DFT results

UOS [P4/nmm] by r2SCAN meta-GGA => energy given off on taking up solid Fe 0.00 eV per atom, mass that the first step takes up as Fe 0.0 %
MoOsIr [P2_1/m, monoclinic] by r2SCAN meta-GGA => energy given off on taking up solid Fe 0.03 eV per atom